Computed values

Q: What does r2SCAN+rVV10 give for BaCaMgBi₂ (space group Cmc2₁) (calculated at 600 K)?
A: The a-axis κ_ph within one 100 nm crystallite is 0.98 W/m-K, the lattice contribution to the thermal conductivity along b within one grain of size 100 nm is 0.73 W/m-K and the κ_L along c in a single 100 nm grain is 0.58 W/m-K.

Q: What does DFT (r2SCAN) give for SrCaZnP2 (space group Cmc21)?
A: The strongest IR peak position is 295 1/cm, the maximum IR mode intensity is 501 km/mol, the combined IR intensity of all vibrational modes is 2597 km/mol and the highest polar LO phonon frequency is 349 1/cm.

Q: What does HSE06+SOC give for electrons in GaNb₃O₉ (space group Pmc2₁)?
A: The (S²σ/τ)_max at room temperature is 12 ×10¹⁰ W/(m K² s), the (S²σ/τ)_max at T = 600 K is 25 ×10¹⁰ W/(m K² s) and the (S²σ/τ)_max at T = 900 K is 33 ×10¹⁰ W/(m K² s).

Task: estimate the r2SCAN+SOC result for electrons in La2O2Se (space group P-3m1).
Answer: Seebeck coefficient (1e+18 cm⁻³ doping, 600 K) -682 μV/K, Seebeck coefficient (1e+19 cm⁻³ doping, 600 K) -484 μV/K, Seebeck coefficient (1e+20 cm⁻³ doping, 600 K) -292 μV/K and Seebeck coefficient (1e+21 cm⁻³ doping, 600 K) -131 μV/K

Q: What does HSE06+SOC give for BaPd2S4 (space group P21/m)?
A: The carrier concentration n = p in the undoped material at 900 K is 3.9e+15 cm⁻³.

Q: What does DFT (r2SCAN) give for ordered Ba₀.₅Ca₀.₅SeO₄ (space group R3̄) (calculated at 300 K)?
A: The median free path ℓ of the phonons that carry heat is 6.8 nm, the median v_g of heat-carrying phonons is 2.2 km/s and the median relaxation time of heat-carrying phonons is 2.9 ps.

Q: What does DFT (r2SCAN) give for Pd₄Se (space group P4̄2₁c)?
A: The linear thermal expansion coefficient α_a at room temperature is 13.6 ppm/°C, the b-axis CTE at room temperature is 13.6 ppm/°C and the α_c(300 K) is 16.5 ppm/°C.

Task: estimate the DFT (r2SCAN) result for Nd₃GaO₆ (space group Cmc2₁) (calculated at 600 K).
Answer: a-axis lattice thermal conductivity 2.4 W/m-K, lattice thermal conductivity along the b axis 2.1 W/m-K and c-axis lattice thermal conductivity 3.0 W/m-K

Task: estimate the DFT (r2SCAN) result for SrB4O7 (space group Pmn21).
Answer: strongest IR peak position 1012 1/cm, maximum IR mode intensity 1708 km/mol, combined IR intensity of all vibrational modes 11781 km/mol and highest polar LO phonon frequency 1347 1/cm

Q: What does r2SCAN+SOC give for electrons in pyrochlore Y2Hf2O7 (space group Fd-3m)?
A: The Seebeck coefficient (1e+18 cm⁻³ doping, 600 K) is -538 μV/K, the Seebeck coefficient (1e+19 cm⁻³ doping, 600 K) is -341 μV/K, the Seebeck coefficient (1e+20 cm⁻³ doping, 600 K) is -160 μV/K and the Seebeck coefficient (1e+21 cm⁻³ doping, 600 K) is -45 μV/K.

Task: estimate the DFT (r2SCAN) result for Na₂PdF₄ (space group P2₁/c) (calculated at 300 K).
Answer: a-axis κ_ph within one 100 nm crystallite 1.7 W/m-K, lattice contribution to the thermal conductivity along b within one grain of size 100 nm 2.8 W/m-K and κ_L along c in a single 100 nm grain 1.5 W/m-K

Task: estimate the r2SCAN+SOC result for electrons in ordered HgGe₀.₅Si₀.₅P₂ (space group I4̄).
Answer: Seebeck coefficient (1e+18 cm⁻³ doping, 300 K) -273 μV/K, Seebeck coefficient (1e+19 cm⁻³ doping, 300 K) -154 μV/K and Seebeck coefficient (1e+20 cm⁻³ doping, 300 K) -63 μV/K

Q: What does DFT (r2SCAN) give for W₂C (ditungsten carbide) (space group P3̄1m)?
A: The rms thermal displacement of W atoms parallel to c at 298 K is 0.054 Å, the u_rms of W perpendicular to c at 298 K is 0.056 Å, the rms thermal displacement of C atoms parallel to c at 298 K is 0.065 Å and the u_rms of C perpendicular to c at 298 K is 0.058 Å.

Q: What does DFT (r2SCAN) give for ScB₄ (space group P4/mbm)?
A: The rms Fermi velocity √⟨v_F²⟩ is 0.58 ×10⁶ m/s, the ω_log is 27 meV, the Allen–Dynes root-mean-square phonon frequency ω_2 is 44 meV, the Eliashberg function moment 2∫ω α²F(ω) dω is 690 meV², the energy below which phonons contribute 50% of the EPC constant λ is 20 meV and the energy of the highest-frequency phonon mode is 170 meV.

Q: What does r2SCAN+SOC give for electrons in MgSb₂Te₄ (space group R3̄m) (remark: The undoped crystal's own electrons and holes change the coefficient by 10 μV/K or more up to 10¹⁸ per cm³ at 600 K and up to 10¹⁹ at 900 K, and the second set's often at heavier doping and lower temperature too. Those values hang on the gap, and on giving electrons and holes the same relaxation time. r2SCAN usually makes a gap too narrow. HSE06 gives these bands a gap of 0.48 eV)?
A: The Seebeck coefficient (1e+18 cm⁻³ doping, 600 K) is -361 μV/K, the Seebeck coefficient (1e+19 cm⁻³ doping, 600 K) is -306 μV/K, the Seebeck coefficient (1e+20 cm⁻³ doping, 600 K) is -203 μV/K and the Seebeck coefficient (1e+21 cm⁻³ doping, 600 K) is -104 μV/K.

Q: What does r2SCAN+SOC give for BaCaMgSbP (space group Cmc2₁) (remark: The undoped crystal's own electrons and holes change the coefficient by 10 μV/K or more up to 10¹⁸ per cm³ at 900 K, and the second set's often at heavier doping and lower temperature too. Those values hang on the gap, and on giving electrons and holes the same relaxation time. r2SCAN usually makes a gap too narrow. HSE06 gives these bands a gap of 1.19 eV)?
A: The σ/τ (undoped, 600 K) is 0.00042 ×10¹⁸ per Ω m s and the σ/τ (undoped, 900 K) is 0.017 ×10¹⁸ per Ω m s.